* ScP5 (space group P21/m): r2SCAN with independent particles and G0W0's gap, at long wavelengths long-wave birefringence by independent particles 0.198, long-wave refractive index by independent particles 3.65
* rhombohedral Cd₄AuRbAs₂ (space group R3̄m, rhombohedral): r2SCAN volume 27.2 Å³ per atom
* hexagonal CaBC₇ (space group P6̄m2, hexagonal): PBEsol density 2.31 g/cm³, states at Fermi level 0.17 per eV per atom
* Na3As-type trilithium phosphide: the Wannier-Mott model (on r2SCAN's masses and permittivity) radius of the exciton by the Wannier-Mott model 9.6 Å, binding energy of the exciton by the Wannier-Mott model 0.123 eV
* rhombohedral AgBiS₂ (silver bismuth sulphide) (space group R3̄m, rhombohedral): r2SCAN density 7.10 g/cm³, energy above competing phases 11 meV/atom, cohesive energy 3.06 eV/atom [measured: AgBiS2 (matildite, P-3m1): density = 6.9 g/cm³ (measured density)]
* orthorhombic FeLu₃N₄ (space group Pmmm, orthorhombic): r2SCAN largest atomic moment 2.10 μB, magnetisation 0.00 T, size of the spin polarisation at Fermi level 0.0 %, lead of parallel spins over the best other order -246.4 meV per magnetic atom
* orthorhombic PtBaNaH₅ (space group Imm2, orthorhombic): r2SCAN, of the electrons alone, at long wavelengths refractive index 2.159, birefringence 0.297
* AlAsO4 (space group Cmcm): HSE06 calculated band gap 5.17 eV
* orthorhombic BiTlNa₂ (space group Pmmn, orthorhombic): r2SCAN calculated least direct gap 0.63 eV
* orthorhombic Bi₃CsS₅ (space group Pnma, orthorhombic), spin-paired calculation: r2SCAN+rVV10 calculated band gap 1.70 eV
* Li2Mg2Se3 (space group R-3m): HSE06+D3 volume 17.9 Å³ per atom
* cubic Li₃Sb (trilithium antimonide) (space group Fm3̄m, cubic): HSE06 calculated band gap 1.19 eV [measured: band gap = 1.25 eV (β)]